Cd2V2O7 in C2/m was studied in DFT (PBEsol), where its θ<sub>D</sub> from the mean sound velocity equals 338.6 K.
L12 PtCo<sub>3</sub> was studied in DFT (PBEsol), where its θ<sub>D</sub> from the mean sound velocity equals 427.8 K.
InB<sub>3</sub>SbAs<sub>3</sub> in No. 6 was studied in MACE-MPA-0 (machine-learned potential), where its θ<sub>D</sub> from the mean sound velocity equals 300.7 K.
Within hybrid DFT (HSE06), Ba2Ag in P-3m1 is found to have a θ<sub>D</sub> from the mean sound velocity of 93.42 K.
Hf<sub>2</sub>AgIn in No. 123 was studied in HISS, where its θ<sub>D</sub> from the mean sound velocity equals 239.3 K.
Sc<sub>2</sub>HfN<sub>3</sub> in No. 71 was studied in hybrid DFT (HSE06), where its θ<sub>D</sub> from the mean sound velocity equals 727.1 K.
V<sub>5</sub>Pd in No. 65 was studied in DFT (PBEsol), where its θ<sub>D</sub> from the mean sound velocity equals 457.1 K.
ordered Cs<sub>0.5</sub>Rb<sub>0.5</sub>KS in No. 99 was studied in DFT (PBEsol), where its θ<sub>D</sub> from the mean sound velocity equals 157.5 K.
ordered In<sub>0.5</sub>Al<sub>0.5</sub>Si in No. 123 was studied in DFT (PBEsol), where its θ<sub>D</sub> from the mean sound velocity equals 179.0 K.
Ca<sub>2</sub>CdSeO<sub>6</sub> in No. 148 was studied in hybrid DFT (HSE06), where its θ<sub>D</sub> from the mean sound velocity equals 441.9 K.
Within DFT (PBEsol), ScInAl<sub>2</sub>O<sub>6</sub> in No. 164 is found to have a θ<sub>D</sub> from the mean sound velocity of 676.1 K.
Ag<sub>3</sub>CuNi<sub>2</sub>Sn<sub>2</sub> in No. 38 was studied in DFT (PBEsol), where its θ<sub>D</sub> from the mean sound velocity equals 256.1 K.
HgSnSbBi in No. 160 was studied in DFT (PBEsol), where its θ<sub>D</sub> from the mean sound velocity equals 110.1 K.
Within DFT (PBEsol), Mg<sub>6</sub>S<sub>5</sub>Se in No. 164 is found to have a θ<sub>D</sub> from the mean sound velocity of 529.3 K.
ZrInSeS in No. 160 was studied in DFT (PBEsol), where its θ<sub>D</sub> from the mean sound velocity equals 234.4 K.
Within DFT (PBEsol), MgCd2ZnSe4 in R3m is found to have a θ<sub>D</sub> from the mean sound velocity of 208.1 K.